- V5Zn (space group Cmmm): PET-OMAD-S (machine-learned potential) enthalpy of formation 0.0 eV atom⁻¹
- Hf3RuCd2 (space group P4/mmm): HSE06 hybrid DFT (remark: doubtful: it includes the strain energy of another functional's geometry) enthalpy of formation -0.3 eV atom⁻¹
- Ca2AgInSe4 (space group I-42m): r2SCAN meta-GGA enthalpy of formation -1.3 eV atom⁻¹
- La2NiN2 (space group I4/mmm): GGA-PBEsol enthalpy of formation -1.2 eV atom⁻¹